Calculated properties

crystal; symmetry; functional; calculated smallest direct gap [eV]
LiLuO2; R-3m; DFT-PBE; 4.318